When solute F at the coherent Ir(111)/Ru(0001) heterointerface (solute coverage 1 atom per 0.77 nm², 1:1 coincidence cell, 0° rotation, Ru strained 0.5% and 0.5%) is calculated with r2SCAN (remark: this method missed its lab check; an idealized interface, with no sites tried inside the Ru; the conductor would break within itself first), the Rice-Wang strengthening energy per solute atom (positive = strengthening, negative = embrittling), solute remaining on the Ir surface is -3.91 eV and the work of separation with solute minus that without, per area (solute on the Ir side of the fracture) is -0.82 J m-2. When interfacial O in the Mo(110)/N-TiN(111) coincidence interface (N-terminated TiN) (solute coverage 1 atom per 0.98 nm², 14:13 coincidence cell, 0.8° rotation, TiN strained 0.2% and -2.7%) is calculated with PBEsol (remark: the same calculation in r2SCAN missed its lab check; an idealized interface, with no sites tried inside the TiN; the fracture surfaces are metastable), the Rice-Wang change in work of separation per solute atom, solute on the TiN fracture surface (negative if embrittling) is 2.10 eV. We ran PBEsol on solute S at the Mo(110)/bcc-Ta(110) CSL heterointerface (solute coverage 1 atom per 0.63 nm², 9:8 coincidence cell, 19.5° rotation, Ta strained 1.1% and 1.1%) (remark: the same calculation in r2SCAN missed its lab check; an idealized interface, with no sites tried inside the Ta; an atom of the conductor has entered the other material) and found that its Rice-Wang strengthening energy per solute atom (positive = strengthening, negative = embrittling), solute remaining on the Ta surface is -3.55 eV. When W segregated at the Σ3 (112)[1-10] symmetric tilt grain boundary in fcc Rh (A = 0.71 nm² per solute) is calculated with RPBE (remark: only its sign in r2SCAN was checked against measurements), the solute-induced change in the work of separation per solute atom in the Rice-Wang model, lowest-energy site on either fracture surface (negative = embrittling) is -0.28 eV. When interstitial B at the Σ11 (113)[1-10] symmetric tilt grain boundary in L12 Al3Sc (one solute atom per 1.11 nm²) is calculated with PBEsol (remark: not checked against measurements), the Rice-Wang strengthening energy per solute atom (positive = strengthening, negative = embrittling), solute left at its as-cleaved site is 0.40 eV. We ran RPBE on W_Ir at the Σ3 (112)[1-10] STGB in CsCl-type IrAl (A = 0.88 nm² per solute) (remark: not checked against measurements) and found that its solute-induced change in the work of separation per solute atom in the Rice-Wang model, lowest-energy site on either fracture surface (negative = embrittling) is 0.43 eV. When Al substituting for Ti at the coincidence interface of C54 TiSi2(001) with Ta-terminated WC-type TaN(0001) (1 solute atom/1.38 nm², supercell matching 7:19 surface cells, rotation θ = 4.2°, ε(TaN) = -1.2%, -1.8%, with a < b < c) is calculated with PBEsol (remark: the same calculation in r2SCAN missed its lab check; an idealized interface, with no sites tried inside the TaN; the conductor would break within itself first), the Rice-Wang change in work of separation per solute atom, solute on the TiSi2 fracture surface (negative if embrittling) is -0.29 eV. When Re impurity at the Σ9 (114)[1-10] symmetric tilt grain boundary in body-centered cubic Mo (A = 0.84 nm² per solute) is calculated with r2SCAN (remark: only its sign was checked against measurements), the Rice-Wang strengthening energy per solute atom (positive = strengthening, negative = embrittling), solute left at its as-cleaved site is 0.72 eV and the change in ideal work of separation per area, solute remaining where cleavage leaves it is 0.14 J m-2. When Pd at the Σ13 (320)[001] STGB in fcc Cu (A = 0.69 nm² per solute) is calculated with r2SCAN (remark: only its sign was checked against measurements), the solute-induced change in the work of separation per solute atom in the Rice-Wang model, lowest-energy site on either fracture surface (negative = embrittling) is 0.25 eV and the change in work of separation per unit area (solute at its most stable site on either fracture surface) is 0.06 J m-2. When P segregant at the N-terminated Rh(111)/TiN(111) coincidence interface (solute coverage 1 atom per 1.00 nm², 16:13 coincidence cell, 13.9° rotation, TiN strained -0.4% and -0.4%) is calculated with PBEsol (remark: the same calculation in r2SCAN missed its lab check; an idealized interface, with no sites tried inside the TiN), the Rice-Wang strengthening energy per solute atom (positive = strengthening, negative = embrittling), solute remaining on the Rh surface is -1.18 eV. When interstitial B at the Σ9 (221)[1-10] symmetric tilt grain boundary in fluorite CoSi2 (A = 1.27 nm² per solute) is calculated with PBEsol (remark: not checked against measurements), the solute-induced change in the work of separation per solute atom in the Rice-Wang model, lowest-energy site on either fracture surface (negative = embrittling) is -0.24 eV. We ran RPBE on substitutional Ag at the Al site of the Σ5 (310)[001] symmetric tilt grain boundary in CsCl-type NiAl (A = 0.78 nm² per solute) (remark: not checked against measurements) and found that its Rice-Wang strengthening energy per solute atom (positive = strengthening, negative = embrittling), solute left at its as-cleaved site is 0.04 eV. When C at the coincidence interface of Rh(111) with β-Si3N4(0001) (one solute atom per 1.56 nm², matched at 25:3 surface cells, rotated by 30°, Si3N4 strained by 2% and 2%) is calculated with PBEsol (remark: the same calculation in r2SCAN missed its lab check; an idealized interface, with no sites tried inside the Si3N4), the Rice-Wang strengthening energy per solute atom (positive = strengthening, negative = embrittling), solute remaining on the Rh surface is 0.17 eV. When Cu_Ru at the Σ3 (112)[1-10] STGB in CsCl-type RuAl (A = 0.87 nm² per solute) is calculated with r2SCAN (remark: not checked against measurements; the host has moments that may be an artifact), the solute-induced change in the work of separation per solute atom in the Rice-Wang model, lowest-energy site on either fracture surface (negative = embrittling) is -0.85 eV, the change in work of separation per unit area (solute at its most stable site on either fracture surface) is -0.16 J m-2 and the FS segregation energy of the solute from a substitutional site in bulk RuAl, minimum-energy site on either fracture surface (negative = bound) is -0.96 eV. When Cl substituting for Si at the coincidence interface of Si-terminated CoSi2(111) with Ru(0001) (one solute atom per 0.86 nm², matched at 7:13 surface cells, rotated by 5.2°, Ru strained by 2% and 2%) is calculated with PBEsol (remark: the same calculation in r2SCAN missed its lab check; an idealized interface, with no sites tried inside the Ru; the conductor would break within itself first), the Rice-Wang strengthening energy per solute atom (positive = strengthening, negative = embrittling), solute remaining on the Ru surface is -3.17 eV. When Cl impurity at the coincidence interface of (110)-oriented Mo and (0001)-oriented Ti (solute coverage 1 atom per 1.05 nm², 15:14 coincidence cell, 0.4° rotation, Ti strained 1.4% and -0.6%) is calculated with PBEsol (remark: the same calculation in r2SCAN missed its lab check; an idealized interface, with no sites tried inside the Ti; the partner has distorted; a lower, rearranged form isn't counted), the Rice-Wang strengthening energy per solute atom (positive = strengthening, negative = embrittling), solute remaining on the Mo surface is -4.09 eV. We ran PBEsol on Ni at the Cu/TaN coincidence phase boundary, (111) plane of Cu against the Ta-terminated (0001) plane of WC-type TaN (solute coverage 1 atom per 0.66 nm², 4:3 coincidence cell, 30° rotation, TaN strained -0.6% and -0.6%) (remark: the same calculation in r2SCAN missed its lab check; an idealized interface, with no sites tried inside the TaN; the conductor would break within itself first) and found that its Rice-Wang change in work of separation per solute atom, solute on the TaN fracture surface (negative if embrittling) is 0.14 eV. When a solute Co atom at the coincidence boundary between the (0001) faces of Ru and Ti (solute coverage 1 atom per 1.01 nm², 16:13 coincidence cell, 13.9° rotation, Ti strained 2.2% and 2.2%) is calculated with RPBE (remark: the same calculation in r2SCAN missed its lab check; an idealized interface, with no sites tried inside the Ti; the conductor would break within itself first), the Rice-Wang strengthening energy per solute atom (positive = strengthening, negative = embrittling), solute remaining on the Ti surface is 0.19 eV. We ran PBEsol on W substituting for Al at the Σ5 (310)[001] symmetric tilt grain boundary in CsCl-type RhAl (one solute atom per 0.84 nm²) (remark: not checked against measurements) and found that its solute-induced change in the work of separation per solute atom in the Rice-Wang model, lowest-energy site on either fracture surface (negative = embrittling) is 0.01 eV. We ran r2SCAN on phosphorus at the Σ7 (321)[-111] symmetric tilt grain boundary in fcc iridium (A = 0.83 nm² per solute) (remark: only its sign was checked against measurements) and found that its Rice-Wang strengthening energy per solute atom (positive = strengthening, negative = embrittling), solute left at its as-cleaved site is -0.82 eV and its change in ideal work of separation per area, solute remaining where cleavage leaves it is -0.16 J m-2. We ran RPBE on Cl substituting for Ti at the (101) twin boundary in C54 TiSi2 (one solute atom per 0.80 nm², with a the shortest axis and c the longest) (remark: not checked against measurements; a lower, rearranged form isn't counted) and found that its solute-induced change in the work of separation per solute atom in the Rice-Wang model, lowest-energy site on either fracture surface (negative = embrittling) is -5.15 eV. When Ta impurity at the (11-23) symmetric tilt boundary with [1-100] tilt axis in hexagonal close-packed Ru (A = 0.83 nm² per solute) is calculated with r2SCAN (remark: only its sign was checked against measurements; the host has moments that may be an artifact), the Rice-Wang strengthening energy per solute atom (positive = strengthening, negative = embrittling), solute left at its as-cleaved site is 0.58 eV and the change in ideal work of separation per area, solute remaining where cleavage leaves it is 0.11 J m-2. We ran PBEsol on interstitial N at the IrAl(110)/Ta-terminated WC-type TaN(0001) interface (solute coverage 1 atom per 1.14 nm², 9:16 coincidence cell, 5.9° rotation, TaN strained -0.4% and -4.2%) (remark: the same calculation in r2SCAN missed its lab check; an idealized interface, with no sites tried inside the TaN; the conductor would break within itself first) and found that its Rice-Wang change in work of separation per solute atom, solute on the TaN fracture surface (negative if embrittling) is -1.98 eV. We ran PBEsol on interstitial N at the metastable form of the coincidence interface of Si-terminated NiSi2(111) with N-terminated TiN(111) (solute coverage 1 atom per 0.88 nm², 7:12 coincidence cell, 10.9° rotation, TiN strained -2.8% and -2.8%) (remark: the same calculation in r2SCAN missed its lab check; an idealized interface, with no sites tried inside the TiN; the clean interface may be only metastable; the conductor would break within itself first; the fracture surfaces are metastable) and found that its Rice-Wang change in work of separation per solute atom, solute on the NiSi2 fracture surface (negative if embrittling) is -0.33 eV.